First-principles data

DFT-HSE06 gives a defect pair of oxygen-site nitrogen and gallium-site lithium in beta-Ga2O3 (charge 0, spin 1/2, on the O site with 3 Ga at a mean 1.91 Å and the Ga site with 6 O at a mean 2.00 Å, about C1 symmetry, nucleus: Ga with 4 O at 1.80 to 1.96 Å, 2.78 Å from the atom with the most spin) (remark: the isotropic part lacks core polarization) a principal value of A(⁶⁹Ga) closest to zero of -9.23 MHz, a ⁶⁹Ga principal hyperfine coupling constant (second largest in magnitude) of -11.6 MHz and a ⁶⁹Ga A-tensor eigenvalue of largest magnitude of -13.0 MHz.

DFT-HSE06 gives gallium-site potassium in wurtzite GaN (charge -1, spin 1/2, about Cs symmetry, nucleus: Ga with 4 N at 1.94 to 1.95 Å, 3.27 Å from the atom with the most spin) (remark: the isotropic part lacks core polarization) a principal value of A(⁶⁹Ga) closest to zero of -4.34 MHz, a ⁶⁹Ga principal hyperfine coupling constant (second largest in magnitude) of -5.68 MHz and a ⁶⁹Ga A-tensor eigenvalue of largest magnitude of -6.27 MHz.